Computed values

According to LDA, CaZnGa3 [I-4m2, #119] (remark: doubtful: it includes the strain energy of another functional's geometry) has an E_form of -0.41 eV/atom.
At the r2SCAN level, a Cl_O center in K2RuO2F4 [C2/m, #12] (1 in every 8 substituted) (remark: doubtful: differences from other cells or methods may come from unequal k-meshes, smearings or other settings) shows a largest atomic spin magnetic moment of 1.461 Bohr magnetons.
According to LDA, Pd4Se7S [P3m1] has an average DOS within approximately ±0.4 eV of the Fermi level of 0.403 states/eV per atom.
At the MACE-MPA-0 (machine-learned potential) level, Sr2CaPbSe4 [P2/m, #10] shows an E_form of -1.68 eV/atom.
At the r2SCAN level, ordered PbSe0.5Te0.5 [C2/m, #12] shows a lattice constant a of 7.771 angstrom, a b-axis lattice constant of 13.53 angstrom and a cell parameter along the c axis of 7.783 angstrom.
According to r2SCAN, a neutral V_Ca center in CaCu2Zn3 [P6/mmm, #191] (36 atoms per supercell) has a mean outward displacement of first-shell atoms from the defect site of -0.043 angstrom and a maximum change in position of a host atom of 0.202 angstrom.
According to rVV10, a sheet of USeO5 [P21/m] (2 layers) has an energy of cleavage of 0.55 J m⁻².
At the r2SCAN+SOC level, Ti3NbGe8 [C222] shows an average DOS within approximately ±0.4 eV of the Fermi level of 0.310 states/eV per atom.